Simulation summary

* Na3AlCr2S6 [C2/m]: DFT-r2SCAN hole mass (along b) 2.3 m_e, hole mass (along a) 2.3 m_e, hole mass (normal to the ab plane) 12 m_e
* B2 Cd1 Hf1 O6 [R-3]: DFT-r2SCAN hole mass (in the ab plane) 1.1 m_e, hole mass (along c) 2.2 m_e
* Br2 Ca1 Cl2 Fr2 [I4/mmm]: r2SCAN+rVV10 hole mass (in the ab plane) 2.6 m_e, hole mass (along c) 5.3 m_e
* Magnéli phase Ti9O17: r2SCAN+U hole mass (at 15° from the normal to the bc plane) 23 m_e
* Ac1 I4 Tl1 [C2/m]: r2SCAN+rVV10 hole mass (at 18° from c) 0.80 m_e, hole mass (at 18° from the normal to the bc plane) 2.5 m_e, hole mass (along b) 2.6 m_e
* Bi1 O6 Y3 [Cmc21]: DFT-r2SCAN hole mass (along c) 1.0 m_e, hole mass (along b) 2.6 m_e, hole mass (along a) 4.0 m_e
* Ca3 Ce2 N6 Np1 [C2/m]: DFT-r2SCAN hole mass (along a) 5.1 m_e, hole mass (along b) 5.5 m_e, hole mass (normal to the ab plane) 32 m_e
* O6 Si2 Sr1 V1 [C2/c]: r2SCAN+U hole mass (at 4° from a) 29 m_e, hole mass (along b) 34 m_e
* Al2 As3 K3 O12 [Pna21]: DFT-r2SCAN hole mass (along c) 25 m_e
* Am1 Na1 P2 S6 [P-1]: DFT-r2SCAN hole mass (at 8° from [11−1]) 1.5 m_e, hole mass (at 18° from [101]) 4.5 m_e, hole mass (at 22° from [1−10]) 8.6 m_e
* C4H5LiO2 [C2/c]: r2SCAN+rVV10 hole mass (normal to the bc plane) 1.7 m_e, hole mass (along c) 2.5 m_e, hole mass (along b) 5.8 m_e
* Cs6AgCl5 [C2/m]: r2SCAN+rVV10 hole mass (at 7° from [10−1]) 6.3 m_e, hole mass (along b) 11 m_e, hole mass (at 7° from [101]) 14 m_e
* F6 Ir1 K1 Rb2 [C2/m]: DFT-r2SCAN hole mass (along b) 29 m_e, hole mass (at 2° from a) 36 m_e, hole mass (at 2° from the normal to the ab plane) 47 m_e
* SrTi(AsO4)2 [P-3]: DFT-r2SCAN hole mass (in the ab plane) 2.3 m_e, hole mass (along c) 5.3 m_e
* C9H11NO3S [P21/m]: r2SCAN+rVV10 hole mass (along b) 12 m_e, hole mass (at 8° from the normal to the ab plane) 20 m_e
* Li2MgGeS4 [Pmn21]: DFT-r2SCAN hole mass (along a) 0.68 m_e, hole mass (along c) 3.9 m_e, hole mass (along b) 19 m_e